Simulation summary

crystal, space group, case, theory, result, experimental value
niobium digermanide, No. 139, -, DFT-LDA, density 8.409 g/cm³; mean distance to the nearest neighbour 2.736 Å; lattice constant a 3.342 Å; lattice constant c 8.419 Å; mean distance from the Ge site to its 10 nearest neighbours 2.763 Å, "NbGe2 (CrSi2 type, P6222): density = 8.295 g/cm³ (X-ray density)"
Zr-Ag compound Zr2Ag, No. 139, -, DFT (PBE), density of states within about 0.2 eV of the Fermi level 0.628 states/eV per atom; mean Fermi velocity 4.152 10⁵ m/s, -
barium zirconium oxide (Ba3Zr2O7), No. 139, -, SevenNet-0 (machine-learned potential), formation energy -3.2 eV/atom, -
titanium palladium silicide (TiPdSi2), No. 31, "ε_[001] = +1%, uniaxial", DFT (PBEsol), lattice constant a 3.902 Å; lattice constant b 5.701 Å; lattice constant c 5.092 Å; density 6.170 g/cm³; mean distance to the nearest neighbour 2.525 Å; shortest distance from Si to its first shell of neighbours 2.504 Å, -